DFT results

We ran GGA-PBEsol on the band of the bend of OH bonded to Si (mixed with the Si-O stretch of OH bonded to Si; motion of the slab's own bonds; the higher in wavenumber of 2 such; one mode per cell) at the reacting site after the step O-H* + HfCl4 → O-HfCl3* + HCl on amorphous SiO2 with 4.1 OH/nm² (supercell cross-section 1.5 nm²) (remark: not checked against measurements; one small patch, and a learned potential made the glass; the product may have lower forms; rough, from few k-points) and found that its IR intensity per cell summed over both in-plane directions is 280 km/mol.